solid Al2(C7H13N2)2(Me)4 (C7H13N2 has SMILES CC(C)[N-]C1=NCCC1) (molecular crystal, space group P21/c, 2 formula units per primitive cell) was studied in rev-vdW-DF2, where its calculated density equals 1.149 g/cc, its unique-axis lattice constant equals 8.360 angstrom and its lowest zone-centre optical phonon wavenumber equals 36 cm⁻¹.
Within DFT-PBEsol, Ge randomly substituted for Si in cubic nickel disilicide (space group No. 225) (12.1 per 100 lattice sites, or 18% of the Si sites) is found to have a theoretical density of 5.39 g/cc and a (V − V<sub>perfect</sub>)/V<sub>perfect</sub> at equal number of lattice sites (uncertainty ≥ 0.5 pp) of 3.1 %.
polar o-HfO<sub>2</sub> with 6.25% of the cations replaced by Ce ((111) film at +1% biaxial strain, one quasi-random Hf30Ce2O64 cell) was studied in r2SCAN+rVV10, where its calculated density equals 10.154 g/cc and its effective frequency of the polar phonons equals 293 cm⁻¹.
the polar Pca2₁ phase of Hf<sub>0.5</sub>Zr<sub>0.5</sub>O<sub>2</sub> with 3.12 cat.% Mg and compensating vacancies on 1.56% of O sites (stress-free, one quasi-random Zr16Hf15MgO63 cell) was studied in r2SCAN+rVV10, where its calculated density equals 8.007 g/cc and its effective frequency of the polar phonons equals 306 cm⁻¹.